Simulation summary

formula & symmetry & system & theory & result \\
\hline
SrCdS2 & R-3m & - & DFT-r2SCAN & density 4.64 g cm⁻³ \\
TaCaN2 & Fd-3m & - & DFT-r2SCAN & energy width ΔE of the transparent range above the lowest plasmon resonance 0.00 eV; hyperbolic bandwidth 0.00 eV; C* (CIE L*C*h) 39; L* 54; a* 37; CIELAB yellow-blue coordinate b* 11 \\
Tl4LiF5 & I4/m & - & DFT-r2SCAN & electronic contribution to the dielectric constant 4.14; lowest optic-mode frequency ω_opt,min 39 cm^-1; maximum zone-center phonon frequency with LO-TO splitting 464 cm^-1 \\
PdCu4Al2 & R-3m & species: O2 & DFT-r2SCAN & energy released on O2 uptake 9.96 eV per molecule; first-step O2 uptake by mass 1.4 % \\